First-principles data

Cu(Sn) alloy at 800 K / r²SCAN / grain boundary segregation free energy: -0.583 eV / grain boundary segregation energy for the lowest-energy site: -1.01 eV / solute relaxation volume: 10.6 Å^3
Ag in Al at 400 K / r²SCAN / grain boundary segregation free energy: -0.225 eV / grain boundary segregation energy for the lowest-energy site: -0.273 eV / solute relaxation volume: 1.89 Å^3
Ni(Se) alloy at 600 K / r²SCAN / grain boundary segregation free energy: -0.925 eV / grain boundary segregation energy for the lowest-energy site: -1.21 eV / solute relaxation volume: 4.75 Å^3
Cu(Ge) alloy at 700 K / r²SCAN / grain boundary segregation free energy: -0.383 eV / grain boundary segregation energy for the lowest-energy site: -0.565 eV / solute relaxation volume: 3.68 Å^3
Cu(C) alloy at 750 K / r²SCAN / grain boundary segregation free energy: -0.721 eV / grain boundary segregation energy for the lowest-energy site: -0.960 eV / solute relaxation volume: 9.58 Å^3
Cu(Sb) alloy at 550 K / r²SCAN / grain boundary segregation free energy: -0.722 eV / grain boundary segregation energy for the lowest-energy site: -1.09 eV / solute relaxation volume: 11.6 Å^3
Al(Cd) alloy at 500 K / r²SCAN / grain boundary segregation free energy: -0.370 eV / grain boundary segregation energy for the lowest-energy site: -0.544 eV / solute relaxation volume: 7.15 Å^3
Cu(Co) alloy at 700 K / r²SCAN / grain boundary segregation free energy: -0.079 eV / grain boundary segregation energy for the lowest-energy site: -0.074 eV / solute relaxation volume: 0.419 Å^3